Calculated properties

r²SCAN predicts that amorphous Bi₀.₃₆Si₀.₂₆Te₀.₃₈O₁.₈₂ (remark: a learned potential made the glass) has a static dielectric constant of 18.092.
r²SCAN predicts that amorphous Bi₀.₅₈Pb₀.₂₁Te₀.₂₁O₁.₅ (remark: a learned potential made the glass) has a static dielectric constant of 25.894.
r²SCAN gives amorphous Se₀.₈₂Ga₀.₁₁Sb₀.₀₇ a static dielectric constant of 13.123.
r²SCAN predicts that amorphous Se₀.₇Sb₀.₁₆As₀.₁₄ has a static dielectric constant of 12.738.
r²SCAN gives amorphous indium-tellurium (20 at.% In and 80 at.% Te) a static dielectric constant of 30.455.
r²SCAN predicts that amorphous Ti54Bi30Ga16 oxide (remark: a learned potential made the glass) has a static dielectric constant of 29.664.
r²SCAN gives amorphous Se₀.₅₈Sb₀.₂₃Te₀.₁₉ a static dielectric constant of 23.410.
r²SCAN gives amorphous S₀.₆₅Sb₀.₂₁Te₀.₁₄ a static dielectric constant of 13.285.
r²SCAN predicts that amorphous Te₀.₃₃S₀.₂₆Se₀.₂₆As₀.₁₅ has a static dielectric constant of 13.734.
r²SCAN predicts that amorphous Zr₀.₅₇Ti₀.₂₂Bi₀.₂₁O₁.₉ (remark: a learned potential made the glass) has a static dielectric constant of 27.763.
r²SCAN predicts that amorphous Bi₀.₅₅Pb₀.₂₇Si₀.₁₈O₁.₄₅ (remark: a learned potential made the glass) has a static dielectric constant of 19.847.
r²SCAN gives amorphous Ta₀.₇Bi₀.₃O₂.₂ (remark: a learned potential made the glass) a static dielectric constant of 26.923.